Calculated properties

Within DFT (r2SCAN), La2Ag4InAl3 (P-4m2) is found to have a reflectance at 450 nm of 45 %, a reflectance at 550 nm of 54 %, a reflectance at 633 nm of 56 % and a reflectance at 650 nm of 56 %.

Within DFT (r2SCAN), intermetallic ScRhAuZn (F-43m, cubic) is found to have a reflectance at 450 nm of 41 %, a reflectance at 550 nm of 39 %, a reflectance at 633 nm of 51 % and a reflectance at 650 nm of 54 %.

LaBe13 (Fm-3c) was studied in DFT (r2SCAN), where its reflectance at 450 nm equals 47 %, its reflectance at 550 nm equals 45 %, its reflectance at 633 nm equals 49 % and its reflectance at 650 nm equals 49 %.

V6MnGe (vanadium manganese germanide) (Pm-3, cubic) was studied in DFT (r2SCAN), where its reflectance at 450 nm equals 56 %, its reflectance at 550 nm equals 63 %, its reflectance at 633 nm equals 64 % and its reflectance at 650 nm equals 64 %.